Compound, Case, Functional, Remark, Thermodynamic charge-state transition energy (+4/+2) measured from the valence band top of amorphous InGaZnO₄ [eV]
an O vacancy with added N near the interface of amorphous SiO2 on amorphous InGaZnO4, 2.2 Å into the amorphous InGaZnO4 from interface 1, TASK, one site in one model; the glass itself may hold the carrier; a nearby site is lower; a lower state of another sort isn't counted; includes a wider rearrangement of the stack; an unsure charge correction; the same calculation in HSE06 missed its lab check, 0.42